| Compound | Space group | Case | Method | Remark | WF [eV] |
|---|---|---|---|---|---|
| Pt2Ni5 intermetallic | I4/mmm | (001) surface plane, 12.0 Å thick film | r2SCAN meta-GGA | - | 5.56 |
| Mg3Y3AuCu2 intermetallic | P-62m | (10-10) surface plane, 19.2 Å thick film | r2SCAN meta-GGA | - | 3.10 |
| WC-type HfS (11-20) | - | 6.7 Å thick film | DFT-LDA | doubtful | 3.90 |
| Ca3La4 intermetallic | - | film with its surfaces parallel to the (101) planes, around 11 Å thick, {771} surface in the parent cubic setting, substitutional Sr on the outermost Ca sites | HSE06 hybrid DFT | doubtful: this k-mesh is coarse for a metal | 2.79 |
| tungsten molybdenum aluminum nitride (WMo2AlN4) | P3m1 | (11-20) surface plane, 7.4 Å thick film | r2SCAN+SOC | - | 3.83 |
| URuB4 | Cmmm | (010) surface, 4.7 Å film | HSE06 hybrid DFT | - | 3.39 |
| Co5InAl4 intermetallic | P4/mmm | (101) surface plane, 5.6 Å thick film | HSE06 hybrid DFT | doubtful | 4.04 |
| Mg4Zn3 intermetallic | P63/m | (0001) surface plane, 6.9 Å thick film | r2SCAN meta-GGA | - | 3.90 |